Simulation summary

## Cu2O in Pn-3m, at 5 GPa
DFT-PBEsol results
remark: doubtful
direction-averaged optical dielectric constant: 10.32
n∞ (orientational average): 3.212
lab value: Cu2O (Pn-3m) at ambient pressure: electronic permittivity 6.46, refractive index 2.94 (at 632.8 nm)

## BAl2PAs2 in P3m1
DFT-PBEsol results
remark: doubtful
direction-averaged optical dielectric constant: 10.66
average lattice thermal conductivity at 300 K: 36.47 W m⁻¹ K⁻¹
phonon thermal conductivity κph in the plane normal to c at 300 K: 41.14 W m⁻¹ K⁻¹
phonon thermal conductivity along the c-axis at 300 K: 27.12 W m⁻¹ K⁻¹
average lattice thermal conductivity of the isotopically pure crystal at 300 K: 36.70 W m⁻¹ K⁻¹
n∞ (orientational average): 3.266

## ScAlAs2 in P-4m2
DFT-PBEsol results
remark: doubtful
direction-averaged optical dielectric constant: 9.810
average lattice thermal conductivity at 300 K: 5.009 W m⁻¹ K⁻¹
phonon thermal conductivity κph in the plane normal to c at 300 K: 6.392 W m⁻¹ K⁻¹
phonon thermal conductivity along the c-axis at 300 K: 2.241 W m⁻¹ K⁻¹
average lattice thermal conductivity of the isotopically pure crystal at 300 K: 5.009 W m⁻¹ K⁻¹
n∞ (orientational average): 3.132

## ScInN2 in P4/mmm
DFT-PBEsol results
remark: doubtful
direction-averaged optical dielectric constant: 11.28
average lattice thermal conductivity at 300 K: 16.29 W m⁻¹ K⁻¹
phonon thermal conductivity κph in the plane normal to c at 300 K: 17.27 W m⁻¹ K⁻¹
phonon thermal conductivity along the c-axis at 300 K: 14.35 W m⁻¹ K⁻¹
average lattice thermal conductivity of the isotopically pure crystal at 300 K: 16.31 W m⁻¹ K⁻¹
n∞ (orientational average): 3.358